Within PET-OMAD-S+D3(BJ) (machine-learned potential), CuAu-ordered Ga2SbAs in P-4m2, tetragonal (biaxially strained by +2.25% in the (100) plane) is found to have a volume of 25.4 Å³ per atom. Within LAK, CdSiNSb in P3m1, trigonal (pressure: 1.5 GPa) is found to have a volume of 21.7 Å³ per atom.